{"formula": "RuPtAgAl", "sg": "F-43m", "case": "neutral Al antisite on the Ag site (AlAg), relative to the pure elements, supercell of 32 atoms", "xc": "GGA-PBEsol", "ΔEf [eV]": -3.5}
{"formula": "TaMo3ReS10", "sg": "Cm", "case": "two-dimensional structure, 1-layer-thick film", "xc": "r2SCAN+rVV10", "conduction band minimum below the vacuum level [eV]": 4.8}
{"formula": "AgCu2Al2", "sg": "P4/mbm", "case": "neutral Cu vacancy, 40-atom cell, from the pure elements", "xc": "MACE-MPA-0 (machine-learned potential)", "ΔEf [eV]": 0.4}
{"formula": "CoSb2O6", "sg": "P-31m", "case": "neutral Sb vacancy (VSb), 27 atoms per supercell", "xc": "r²SCAN", "remark": "not the ground state", "mean radial displacement of the defect's first coordination shell (positive outward) [Å]": 0.299, "largest host-atom relaxation distance [Å]": 0.387}
{"formula": "Fe5Pt4Pd", "sg": "C2/m", "case": "neutral Pd antisite on the Pt site (PdPt) (next to 8 Fe and 4 Pt), relative to the pure elements, supercell of 30 atoms", "xc": "r²SCAN", "remark": "doubtful: it includes the strain energy of another functional's geometry", "ΔEf [eV]": 0.4}
{"formula": "Ca3Mg2Cu2As4", "sg": "P-3m1", "case": "Sc substituting for Ca (9-fold site), 1 in 9", "xc": "DFT-LDA", "remark": "doubtful: the moment doesn't fit the electron count, so bands are partly filled on this k-mesh", "M_tot per cell [μB]": 0.573, "highest spin moment of any atom [μB]": 0.320}
{"formula": "Cu2Al3", "sg": "P-3m1", "case": "Al-site Ir (IrAl) (11-fold site), sublattice concentration 1/18", "xc": "GGA-PBEsol", "remark": "doubtful", "ΔE_sub [eV]": -1.4}
{"formula": "Sc3In3Ga2N8", "sg": "P2/m", "case": "neutral Sc vacancy (VSc) (site 2 of 2), relative to the pure elements, supercell of 32 atoms", "xc": "GGA-PBEsol", "remark": "doubtful", "ΔEf [eV]": 7.8}
{"formula": "HfTiSSe3", "sg": "C2/m", "xc": "HSE06+D3", "calculated bandgap [eV]": 0.5}
{"formula": "CsKLi2TiSe4", "sg": "P2", "xc": "MACE-MPA-0 (machine-learned potential)", "ΔHf [eV atom⁻¹]": -1.3}
{"formula": "WTi2SiC4", "sg": "P3m1", "case": "(11-20) surface, 4.8 Å film", "xc": "r²SCAN", "conduction band minimum below the vacuum level [eV]": 3.8}
{"formula": "Pd2GeO6", "sg": "C2/m", "case": "two-dimensional structure, 3-layer", "xc": "r2SCAN+D3(BJ)", "energy of cleavage [J m-2]": 0.4}